Calculated properties

Compound & Symmetry & Case & Theory & Remark & Shortest La–N distance around La (×2) [angstrom] & Stretching force constant between lanthanum and each of its 2 nearest nitrogen atoms [eV/Å²] & Separation between lanthanum and its 3rd closest neighbouring nitrogen atom [angstrom] & La–N stretching force constant for the 3rd nearest N atom [eV/Å²] & Distance between La and its 4th closest N neighbour [angstrom] & La–N stretching force constant for the 4th nearest N atom [eV/Å²] \\
\hline
wurtzite gallium(III) nitride & P6$_{3}$mc & La replacing Ga, charge state +1, 1 unpaired electron & DFT-HSE06 & rough, as its electronic state depends on the k-points & 2.25 & 9.0 & 2.28 & 8.0 & 2.30 & 5.8 \\